## VSn₃Se₈ (P3̄m1)
r2SCAN+D3(BJ) results
formation energy: -0.48 eV per atom

## Cr₂ZnC (R3̄m)
MACE-MPA-0 (machine-learned potential) results
formation energy: -0.06 eV per atom

## Cu₂HgGeTe₃S (Cm)
PBEsol results
formation energy: -0.14 eV per atom

## Ta3Co8Sn (R3m)
PBEsol results
formation energy: -0.20 eV per atom

## CaAg₄Zn₂ (I4/mmm)
r2SCAN results
formation energy: -0.17 eV per atom

## Cd₅S₂Se₃ (C2)
MACE-MPA-0 (machine-learned potential) results
formation energy: -0.64 eV per atom

## Pd3Ag4 (Immm)
LDA results
remark: doubtful: it includes the strain energy of another functional's geometry
formation energy: -0.01 eV per atom

## Fe₅Ir (Cmmm)
HSE06 results
remark: doubtful: it includes the strain energy of another functional's geometry
formation energy: -0.13 eV per atom

## Sr4Mg4GaSiSn2 (Pm)
PBEsol results
formation energy: -0.49 eV per atom

## Zr3Ti2NbSn2Pb (Amm2)
OFR2 results
remark: doubtful: it includes the strain energy of another functional's geometry
formation energy: -0.34 eV per atom

## TiGaO₃ (R3c)
PBEsol results
formation energy: -2.35 eV per atom

## Bi6Se2S4Te3 (Cm)
r2SCAN results
remark: doubtful: it includes the strain energy of another functional's geometry
formation energy: -0.37 eV per atom

## HgAl3GaSb4Te (Pm)
r2SCAN results
formation energy: -0.24 eV per atom

## Ru7Rh5 (P-6m2)
LDA results
remark: doubtful: it includes the strain energy of another functional's geometry
formation energy: 0.01 eV per atom

## SbAs2Se6 (C2/c)
PET-MAD-S 1.6 (machine-learned potential) results
formation energy: -0.04 eV per atom

## KScSe₂ (P3̄m1)
MS1 results
formation energy: -1.73 eV per atom

## PdGa₄Al (I4/mcm)
rSCAN results
remark: doubtful: it includes the strain energy of another functional's geometry
formation energy: -0.28 eV per atom

## RbZnP (P63/mmc)
PBEsol results
formation energy: -0.42 eV per atom

## KNa3Cu4S4 (C2/m)
PET-MAD-S 1.6+D3(BJ) (machine-learned potential) results
formation energy: -0.87 eV per atom

## Sc₆Au₅Ga (Cmmm)
optB88-vdW results
remark: doubtful: it includes the strain energy of another functional's geometry
formation energy: -0.84 eV per atom

## Al5Ga3P2Sb6 (Pm)
PET-OMat-S (machine-learned potential) results
formation energy: -0.18 eV per atom

## Hf3S5Se (Cm)
rev-vdW-DF2 results
formation energy: -1.66 eV per atom

## Mn2Fe4Ni (R-3m)
r2SCAN results
formation energy: 0.58 eV per atom

## Ba2Pd6GaAl (R-3)
r2SCAN results
remark: doubtful: it includes the strain energy of another functional's geometry
formation energy: -0.65 eV per atom